Simulation summary

sodium thallium plutonium chloride Na₂TlPuCl₈ (space group P2/m) / r2SCAN+U / shortest Tl–Cl bond length: 2.50 Å / shortest Pu–Cl bond length: 2.66 Å / shortest Na–Cl bond length: 2.73 Å
MgZr(SO₄)₃ (space group R3c) / DFT (r2SCAN) / energy above the hull (EAH): 0.0 meV/atom / energy of cohesion: 5.06 eV/atom / calculated density: 2.70 g/cm^3
Bi2ZnO4 (space group C2/m) / DFT (r2SCAN) / elastic stiffness constant C44: 29.1 GPa / elastic stiffness constant C55: 47.9 GPa / elastic stiffness constant C66: 14.9 GPa / elastic stiffness constant C15: 2.1 GPa / elastic stiffness constant C25: 5.6 GPa / elastic stiffness constant C35: -16.3 GPa
C₂₂H₁₈Br₂N₂O₈ (space group C2/m) / r2SCAN+rVV10 / V/N: 10.1 Å3/atom